First-principles data

Task: estimate the HSE06 on r2SCAN geometries result for a Ga atom (neighbours O at 1.81, 1.87 and 1.89 Å; H at 1.61 Å; nearest metal Zn at 3.01 Å; 1.61 Å from the defect) at an O vacancy holding one H (charge +1; as H on metal; the missing O was bonded to 2 In, 1 Ga and 1 Zn; nearest metals Ga at 2.1 Å, In at 2.2 Å, Zn at 2.3 Å, In at 2.9 Å and Ga at 3.5 Å) in amorphous multicomponent oxide with In, Ga and Zn cations in a mole ratio of 2:3:1 (remark: such values missed their lab check; a learned potential made the glass).
Answer: ⁷¹Ga quadrupolar coupling constant C_Q 22.3 MHz and asymmetry parameter of the nuclear quadrupole interaction 0.61